DFT results

| crystal | space group | system | method | computed widest gap in the density of states around EF [eV] | computed HOMO-LUMO gap [eV] |
|---|---|---|---|---|---|
| InGa₂N₃ | P3m1 | substitutional magnesium on the indium site (MgIn) (site 1 of 2), 1 in every 6 substituted | DFT (PBE) | 0.726 | 0.000 |
| Al3BN4 | Cmc21 | Zn substituting for Al (site 2 of 2), 1 in 18 | DFT (PBE) | 3.485 | 0.000 |
| ScGaAlN₃ | I4mm | at a (001) biaxial strain of -2% | DFT (r2SCAN) | 1.185 | 1.185 |
| Y₂TaNbO₈ | C2 | substitutional barium on the yttrium site (BaY) (site 1 of 2), 1 in every 4 substituted | AM05 | 3.670 | 0.000 |